DFT results

r2SCAN+U gives Mn2FeGaO6 in R3 a largest atomic magnetic moment of 4.09 μB, a μ_0M_s of 0.00 T and an energy of the lowest non-ferromagnetic order relative to the ferromagnetic state of -32 meV per magnetic atom. PBE predicts that CaCrO3 in Pnma has a modulus of rigidity of 93 GPa and a modulus of elasticity of 239 GPa. PBEsol+DMFT at 600 K with a fixed double counting predicts that LaMn4Sn2 in P42/mnm (double counting: fixed, kelvin: 600) has a magnetic-ion contribution to the states at the poorer edge of the DMFT gap (0 if there is no gap or a wide band sets it) of 0.0 %. r²SCAN predicts that tetragonal VCrReMn in P4/nmm, no. 129 has a formation enthalpy of -0.1 eV per atom.